Calculated properties

Cl at the O position in α-quartz GeO2 was studied in DD-RSH-CAM (remark: the host's gap may be too wide; this method missed its lab check), where its transition level ε(−/+) measured down from the CBM equals 1.77 eV.
Within hybrid DFT (HSE06), missing oxygen atom in amorphous In-Ga-Zn oxide with In, Ga and Zn in the atomic ratio 2:1:1 (171-atom sample no. 2) (remark: a learned potential made the glass; not checked against measurements; the RPA puts such levels lower in energy) is found to have a +2/0 transition level depth below the conduction band edge, from the global-minimum site of each charge state of -0.47 eV.
Within DFT (r2SCAN), fluorine incorporated in place of oxygen in an amorphous Ga-Zn-O network (Ga-to-Zn ratio of 1 to 1) (at an O site originally bonded to Ga at 1.83 Å, Ga at 1.84 Å, Zn at 1.98 Å) (remark: a learned potential made the glass; not checked against measurements; one site in one model; one of its charges may have a lower form; includes a lasting rearrangement of the glass) is found to have a transition level ε(−/+) measured down from the CBM of -0.42 eV.
O interstitial in 2:1:2 (In:Ga:Zn) amorphous In-Ga-Zn oxide (at a site where it rests at charge 0 as a peroxide ion, with O bonded to Zn at 2.10 Å, In at 2.20 Å, In at 2.23 Å, and O bonded to In at 2.30 Å, In at 2.41 Å, In at 2.44 Å) was studied in HSE06 (relaxed in HSE06) (remark: a learned potential made the glass; not checked against measurements, and a related check on crystals missed; one site in one model), where its transition level ε(−/0) measured down from the CBM equals 0.58 eV, its transition level ε(2−/−) measured down from the CBM equals 1.31 eV, its transition level ε(2−/0) measured from the VBM equals 1.51 eV, its transition level ε(−/0) measured from the VBM equals 1.87 eV and its transition level ε(2−/−) measured from the VBM equals 1.14 eV.
Within DFT (r2SCAN), an O vacancy in amorphous InGaZnO4 of low density (4.75 g/cm³) (mean over samples) (remark: a learned potential made the glass; not checked against measurements; the RPA puts such levels lower in energy) is found to have a +2/0 transition level depth below the conduction band edge, from the global-minimum site of each charge state of 0.00 eV.
Within DD-PBE0, H interstitial in 1:1:1 (In:Sn:Zn) amorphous In-Sn-Zn oxide (150-atom sample no. 1) (remark: a learned potential made the glass; not checked against measurements) is found to have a level depth EC − ε(+1/-1) with each charge at its own most stable site (charge -1 limited to the hydride form) of -1.06 eV and a +1/-1 transition level depth below the conduction band edge, from the global-minimum site of each charge state of -0.73 eV.
Within hybrid DFT (HSE06), Ir at the Mo position in molybdenite (MoS2) in P6_3/mmc (remark: spin-orbit coupling matters here, and is left out; less sure for a partly filled d or f shell) is found to have a transition level ε(0/+) measured down from the CBM of 0.89 eV and a transition level ε(−/0) measured down from the CBM of 0.53 eV.
Within hybrid DFT (HSE06), interstitial As in tetragonal BaTiO3 in P4mm (remark: the perfect host is probably unstable at 0 K; a lower state may be missing; the host's gap is unsure; this method missed its lab check) is found to have a transition level ε(−/3+) measured down from the CBM of 0.33 eV.
H interstitial in 4:1:1 (In:Sn:Zn) amorphous In-Sn-Zn oxide (mean over sites) was studied in HISS (remark: a learned potential made the glass; not checked against measurements), where its (+1/-1) transition level below the conduction band minimum (only hydride configurations counted for charge -1) equals -0.99 eV.
Within DFT (r2SCAN), nitrogen incorporated in place of oxygen in an amorphous Ga-Zn-O network (Ga-to-Zn ratio of 1 to 2) (at an O site originally bonded to Ga at 1.86 Å, Ga at 1.88 Å, Zn at 1.96 Å) (remark: a learned potential made the glass; not checked against measurements, and a related check on crystals missed; a single hole may be bound too weakly; one site in one model) is found to have a transition level ε(0/+) measured down from the CBM of 1.47 eV, a transition level ε(−/0) measured down from the CBM of 0.83 eV, a transition level ε(0/+) measured from the VBM of 0.09 eV and a transition level ε(−/0) measured from the VBM of 0.73 eV.
Within HSE06 (relaxed in HSE06), V_O in a-In-W-O (In:W = 5:1) (mean over sites) (remark: a learned potential made the glass; not checked against measurements; the RPA puts such levels lower in energy; single trapped electrons weren't searched, and may be lower in hybrids; leaves out sites that trap nothing; at some sites another trap is over 1 eV lower) is found to have a transition level ε(0/2+) measured down from the CBM of 0.00 eV, a position of the +2/0 charge-state transition below the conduction band bottom, once each charge state has taken any downhill hop of -0.17 eV and a +2/0 transition level below the conduction band, with both charges kept at one site of 0.29 eV.
Within HISS, N on O's site in amorphous In-Ga-Zn oxide (In:Ga:Zn = 4:1:1) (at an O site originally bonded to In at 2.04 Å, In at 2.09 Å, In at 2.12 Å) (remark: a learned potential made the glass; not checked against measurements, and a related check on crystals missed; a single hole may be bound too weakly; one site in one model) is found to have a transition level ε(0/+) measured down from the CBM of 0.88 eV and a transition level ε(0/+) measured from the VBM of 2.32 eV.
Within DFT (r2SCAN), a substitutional chlorine impurity (Cl_O) in amorphous In-Ga-Zn-O of composition In:Ga:Zn = 1:1:2 (at an O site originally bonded to Ga at 1.90 Å, Zn at 2.08 Å, In at 2.09 Å, Zn at 2.25 Å) (remark: a learned potential made the glass; not checked against measurements; one site in one model; one of its charges may have a lower form; a lower form exists; includes a lasting rearrangement of the glass; in a larger cell the conduction band may take its electrons) is found to have a transition level ε(−/+) measured down from the CBM of -0.74 eV.
Within HISS, V_O in a-In-Si-O (In:Si = 14:1) (mean over sites) (remark: a learned potential made the glass; not checked against measurements; leaves out sites that trap nothing, so probably too deep for the whole film; some of its traps are shallow in r2SCAN, and may ionise in a larger cell) is found to have a transition level ε(0/2+) measured down from the CBM of -0.43 eV, a position of the +2/0 charge-state transition below the conduction band bottom, once each charge state has taken any downhill hop of -0.47 eV and a +2/0 transition level below the conduction band, with both charges kept at one site of -0.11 eV.
Within HSE06 (relaxed in HSE06), a substitutional nitrogen impurity (N_O) in amorphous In-Ga-Zn-O of composition In:Ga:Zn = 3:1:1 (at an O site originally bonded to Zn at 1.92 Å, In at 2.06 Å, In at 2.08 Å) (remark: a learned potential made the glass; not checked against measurements, and a related check on crystals missed; one site in one model; includes a lasting rearrangement of the glass) is found to have a transition level ε(0/+) measured down from the CBM of 0.36 eV, a transition level ε(−/+) measured from the VBM of 1.72 eV and a transition level ε(0/+) measured from the VBM of 1.86 eV.
Within HSE06 (relaxed in HSE06), a single H substituting for one O in amorphous In–Y oxide of composition In:Y = 5:1 (mean over sites) (remark: a learned potential made the glass; not checked against measurements; the RPA puts such levels lower in energy; some of its traps are shallow in r2SCAN, and may ionise in a larger cell) is found to have a transition level ε(−/+) measured down from the CBM of -0.67 eV and a position of the +1/-1 charge-state transition below the conduction band bottom, once each charge state has taken any downhill hop of -0.74 eV.
Within hybrid DFT (HSE06), interstitial H in amorphous In-W-Zn oxide (In:W:Zn = 3:1:2) (155-atom sample no. 4) (remark: a learned potential made the glass; not checked against measurements; the RPA puts such levels lower in energy) is found to have a level depth EC − ε(+1/-1) with each charge at its own most stable site (charge -1 limited to the hydride form) of -0.56 eV and a +1/-1 transition level depth below the conduction band edge, from the global-minimum site of each charge state of -0.24 eV.
Within DFT (r2SCAN), F on O's site in amorphous Ga-Zn oxide (Ga:Zn = 5:1) (mean over sites) (remark: a learned potential made the glass; not checked against measurements) is found to have a transition level ε(−/+) measured down from the CBM of -0.31 eV.
Within DD-PBE0, interstitial hydrogen in amorphous tin zinc oxide (Sn:Zn = 1:1) (155-atom sample no. 3) (remark: a learned potential made the glass; not checked against measurements) is found to have a level depth EC − ε(+1/-1) with each charge at its own most stable site (charge -1 limited to the hydride form) of -0.76 eV and a +1/-1 transition level depth below the conduction band edge, from the global-minimum site of each charge state of 0.04 eV.
interstitial hydrogen in amorphous indium germanium oxide (In:Ge = 5:1) (155-atom sample no. 4) was studied in HSE06 (relaxed in HSE06) (remark: a learned potential made the glass; not checked against measurements; the RPA puts such levels lower in energy), where its level depth EC − ε(+1/-1) with each charge at its own most stable site (charge -1 limited to the hydride form) equals -1.06 eV and its +1/-1 transition level depth below the conduction band edge, from the global-minimum site of each charge state equals -0.59 eV.
a substitutional nitrogen impurity (N_O) in amorphous In-Ga-Zn-O of composition In:Ga:Zn = 1:4:1 (at an O site originally bonded to Ga at 1.85 Å, Ga at 1.91 Å, Ga at 2.01 Å) was studied in DD-PBE0 (remark: a learned potential made the glass; not checked against measurements, and a related check on crystals missed; one site in one model; includes a lasting rearrangement of the glass), where its transition level ε(−/+) measured down from the CBM equals 1.24 eV.
V_O in a-In-Nb-O (In:Nb = 5:1) (mean over sites) was studied in DD-PBE0 (remark: a learned potential made the glass; not checked against measurements; single trapped electrons weren't searched, and may be lower in hybrids; at some sites another trap is over 1 eV lower), where its +2/0 transition level below the conduction band, with both charges kept at one site equals 0.15 eV.
chlorine incorporated in place of oxygen in an amorphous In-Zn-O network (In-to-Zn ratio of 1 to 3) (mean over sites) was studied in HISS (remark: a learned potential made the glass; not checked against measurements; some sites trap no further electrons; some of its traps are shallow in r2SCAN, and may ionise in a larger cell), where its transition level ε(−/+) measured down from the CBM equals -1.09 eV.
Interstitial Mg in trigonal Te in P3121 was studied in hybrid DFT (HSE06) (remark: an unsure finite-size correction; a lower state may be missing; spin-orbit coupling matters here, and is left out; this method missed its lab check), where its transition level ε(0/2+) measured down from the CBM equals 0.04 eV.
Within DFT (r2SCAN), interstitial H in amorphous In-Sn-Zn oxide (In:Sn:Zn = 3:1:2) (mean over sites) (remark: a learned potential made the glass; not checked against measurements; the RPA puts such levels lower in energy) is found to have a (+1/-1) transition level below the conduction band minimum (only hydride configurations counted for charge -1) of -1.35 eV.
Within DFT (r2SCAN), oxygen vacancy (V_O) in a-Ga2O3 (mean over sites) (remark: a learned potential made the glass; not checked against measurements; the RPA puts such levels lower in energy) is found to have a transition level ε(0/2+) measured down from the CBM of 0.25 eV and a position of the +2/0 charge-state transition below the conduction band bottom, once each charge state has taken any downhill hop of 0.08 eV.
interstitial oxygen in amorphous indium gallium oxide (In:Ga = 1:5) (at a site where it rests at charge 0 as a peroxide ion, with O bonded to Ga at 1.97 Å, Ga at 2.01 Å, and O bonded to Ga at 1.95 Å, In at 2.23 Å) was studied in HSE06 (relaxed in HSE06) (remark: a learned potential made the glass; not checked against measurements, and a related check on crystals missed; the RPA puts such levels lower in energy; one site in one model), where its transition level ε(2−/0) measured down from the CBM equals 1.20 eV.
Within DFT (r2SCAN), O at an interstitial site in a-In2O3 (at a site where it rests at charge 0 as a peroxide ion, with O bonded to In at 2.16 Å, In at 2.22 Å, and O bonded to In at 2.11 Å, In at 2.33 Å, In at 2.53 Å) (remark: a learned potential made the glass; not checked against measurements, and a related check on crystals missed; the RPA puts such levels lower in energy; one site in one model) is found to have a transition level ε(2−/0) measured down from the CBM of 0.60 eV.
Be at the Ge position in ordered Ge0.25Si0.75 in P-4m2 (an ordered alloy) was studied in DD-RSH-CAM (remark: may be too deep; a charge may not be stable; this method missed its lab check), where its transition level ε(2−/−) measured down from the CBM equals 0.29 eV.
Within HSE06 (relaxed in HSE06), a single H substituting for one O in amorphous In–Sn oxide of composition In:Sn = 9:1 (mean over sites) (remark: a learned potential made the glass; not checked against measurements; the RPA puts such levels lower in energy; some of its traps are shallow in r2SCAN, and may ionise in a larger cell; leaves out sites that trap nothing; at some sites another trap is over 1 eV lower) is found to have a transition level ε(−/+) measured down from the CBM of -1.55 eV and a position of the +1/-1 charge-state transition below the conduction band bottom, once each charge state has taken any downhill hop of -1.59 eV.
V_O in a-In-Ga-O (In:Ga = 1:2) (mean over sites) was studied in DD-PBE0 (remark: a learned potential made the glass; not checked against measurements; some of its traps are shallow in r2SCAN, and may ionise in a larger cell), where its transition level ε(0/2+) measured down from the CBM equals 0.42 eV and its position of the +2/0 charge-state transition below the conduction band bottom, once each charge state has taken any downhill hop equals 0.28 eV.
N on O's site in amorphous Ga-Zn oxide (Ga:Zn = 2:1) (at an O site originally bonded to Ga at 1.82 Å, Ga at 1.95 Å, Zn at 1.98 Å) was studied in HISS (remark: a learned potential made the glass; not checked against measurements, and a related check on crystals missed; a single hole may be bound too weakly; one site in one model), where its transition level ε(0/+) measured down from the CBM equals 1.59 eV, its transition level ε(−/0) measured down from the CBM equals 1.13 eV, its transition level ε(0/+) measured from the VBM equals 2.53 eV and its transition level ε(−/0) measured from the VBM equals 2.99 eV.